Calculated properties

[detailed balance with unit sticking on RPBE//rev-vdW-DF2] Al(CH3O)Cl2 adsorbed on the Al-terminated Al3Ta(110) surface (remark: the same calculation in rev-vdW-DF2 missed its lab check on binding energies): log10 of the desorption rate constant in s⁻¹ (200 °C) = -1.2, log10 of the desorption rate constant in s⁻¹ (300 °C) = 2.1, log10 of the desorption rate constant in s⁻¹ (400 °C) = 4.3